Simulation summary

bcc Mo(100) with 3.8 × 10¹⁴ atoms/cm² of randomly deposited Cl after a post-deposition anneal, 2 structures sampled and averaged, surface repeat unit of 159 Å²; r²SCAN (remark: the bare face reconstructs in this cell); average Mo-Cl bonding distance, added atoms to substrate atoms 2.58 Å